CaSi(BO3)2 (space group R-3) / DFT-HSE06 / computed smallest direct band-gap energy Eg,dir 8.02 eV / density 3.27 g/cc / E_hull (compound itself excluded from the hull) 82 meV atom⁻¹
orthorhombic AlNa3P2 (space group No. 72) / DFT-HSE06 / computed smallest direct band-gap energy Eg,dir 2.32 eV / density 1.95 g/cc / E_hull (compound itself excluded from the hull) -67 meV atom⁻¹; vs expt.: density = 1.94 g/cm³ (orthorhombic, X-ray density)
monoclinic C6Cl2N4S2 (space group No. 14) / DFT-HSE06 / computed smallest direct band-gap energy Eg,dir 1.81 eV
monoclinic O3Rb2Te (space group No. 12) / DFT-HSE06 / computed smallest direct band-gap energy Eg,dir 4.93 eV / computed Eg (with SOC) 4.78 eV